HfTaFe4 (F-43m) | PBEsol+DMFT | highest long-lived on-site d-electron moment in the paramagnetic (PM) phase 0.845 μ_B | maximum short-time (τ = 0) d-shell moment 1.996 μ_B